With HSE06, we obtain for orthorhombic AsCd (space group Pbca, orthorhombic) (remark: doubtful: the step to a band edge, which was taken from another method's bands, may not hold here) a computed band gap E_g of 0.59 eV.

With PBE, we obtain for tetragonal CoRu2Ta (space group P4/mmm, tetragonal) an elastic constant C13 of 222.2 GPa, an elastic constant C33 of 366.0 GPa, an elastic constant C44 of 175.9 GPa, a Poisson's ratio (Voigt–Reuss–Hill average) of 0.299, a longitudinal wave velocity of the polycrystalline aggregate of 5.726 km/s and a speed of sound (shear waves, polycrystal) of 3.068 km/s.

With PBE+U, we obtain for Y2Mn2O7 (space group Fd-3m) (no spin) (remark: doubtful: it includes the strain energy of another functional's geometry) an E − E_FM (FM-initialized reference) of 2952 meV per Mn atom.

With PBEsol, we obtain for monoclinic ordered Mg0.25Cd0.5Zn0.25O (space group Pm, monoclinic) (+1.6% equibiaxial strain in (100)) an orientationally averaged effective hole mass (harmonic average) of 0.365 m_0, an elastic strain energy of 1.769 meV/atom and a direction-averaged in-plane stress σ_ip (positive for tension) of 1.044 GPa.

With MACE-MPA-0+D3(BJ) (machine-learned potential), we obtain for PbSrTi2O6 (space group Fm-3m) a formation energy from the elements of -2.95 eV per atom.

Calculations on a two-dimensional crystal of Mo3SSe3Te2 (+1% in-plane biaxial strain) with revPBE (remark: doubtful) yield a VBM depth below vacuum of 5.17 eV.

With PBE+D3(BJ), we obtain for monoclinic Al5As6Ga (space group Pm, monoclinic) (remark: doubtful: it includes the strain energy of another functional's geometry) a formation energy from the elements of -0.39 eV per atom.

Calculations on Ni (space group Fm-3m) with CHGNet 0.3.0 (machine-learned potential) yield a B_0 of 216 GPa. Experimentally, Ni (Fm-3m) has a bulk modulus of 177 GPa (298 K).